{"compound": "Si2GeSn", "space_group": "P3m1", "method": "OFR2", "theoretical electronic gap between occupied and empty levels [eV]": 0.000}
{"compound": "Ga6As5Sb", "space_group": "P3m1", "method": "PBEsol+D3(BJ)", "theoretical electronic gap between occupied and empty levels [eV]": 0.000}
{"compound": "Sc5AlN6", "space_group": "Cmmm", "system": "neutral Sc vacancy (site 2 of 3), 24-atom cell", "method": "r2SCAN50", "theoretical electronic gap between occupied and empty levels [eV]": 0.000, "net spin magnetic moment per cell [μ_B]": 1, "highest spin magnetic moment among all atomic sites [μ_B]": 0.556}
{"compound": "Pb7SnS8", "space_group": "I4/mmm", "method": "r2SCAN+rVV10", "theoretical electronic gap between occupied and empty levels [eV]": 0.095}
{"compound": "SbBrCl3", "space_group": "P1", "method": "r2SCANh", "theoretical electronic gap between occupied and empty levels [eV]": 2.323}
{"compound": "InSbSe3", "system": "V_Se (q = 0) center (next to 1 In and 2 Sb) in a sheet, 20-atom cell", "method": "HSE06", "theoretical electronic gap between occupied and empty levels [eV]": 0.420}
{"compound": "Li4Ca2MgSi2N6", "space_group": "C2/m", "system": "Bi_Si center, 1 in 4", "method": "evGW@r2SCAN", "theoretical electronic gap between occupied and empty levels [eV]": 2.125}
{"compound": "In3GaSb4", "space_group": "P-4m2", "system": "Sb_i (q = 0) center, 32-atom cell", "method": "r2SCAN", "theoretical electronic gap between occupied and empty levels [eV]": 0.000}